At the RPBE//rev-vdW-DF2 level, CO2 adsorbed on Ir(211) already carrying 9.1 CO adsorbates per square nanometre (1.09 nm² surface supercell) (remark: the same calculation in rev-vdW-DF2 missed its lab check on clean surfaces; it binds differently on the clean surface) shows a ΔE_ads relative to the clean surface (positive = weaker adsorption) of 0.35 eV.

According to r2SCAN+rVV10//rev-vdW-DF2, C2H5 adsorbed on the (0001) face of ruthenium with an existing adlayer of 2.5 acac/nm² (1.59 nm² cell, acac: acetylacetonate) (remark: the same calculation in rev-vdW-DF2 missed its lab check on clean surfaces; the clean surface's cell may differ in width) has a ΔE_ads relative to the clean surface (positive = weaker adsorption) of 0.60 eV.

According to optB88-vdW//rev-vdW-DF2, Rh(acac)(CO)2 adsorbed on Rh(211) precovered with 1.7 acac per nm² (1.78 nm² cell, acac: acetylacetonate) (remark: the same calculation in rev-vdW-DF2 missed its lab check on clean surfaces; an adsorbed state may be short-lived; it binds differently on the clean surface) has a ΔE_ads relative to the clean surface (positive = weaker adsorption) of 0.77 eV.

At the rev-vdW-DF2 level, Mo(CH2CHCH2)4 on O-precovered Mo(110) (11.4 O/nm²) (1.75 nm² surface supercell) (remark: this method missed its lab check on clean surfaces; the layer has a lower arrangement that the search missed; it binds differently on the clean surface) shows a ΔE_ads relative to the clean surface (positive = weaker adsorption) of 1.36 eV.